bare silicon (001) wafer surface, 2×1 reconstructed, reaction GeH4(g) → GeH3* + H* (dissociative adsorption; GeH3 goes to the C atom and H to the Si atom) at the two atoms of one dimer (bare Si and bare C), cell cross-section 2.36 nm² parallel to the surface by r2SCAN+rVV10 -> formed Ge-C bond length in the final state (FS) 2.00 Å, formed H-Si bond length in the final state (FS) 1.49 Å